First-principles data

Task: estimate the r²SCAN result for Rh5ZnB2 (Immm).
Answer: average volume per atom 12.1 A^3/atom

Q: What does r²SCAN give for Nb2Ni2Pt (P4/mbm)?
A: The average volume per atom is 14.4 A^3/atom.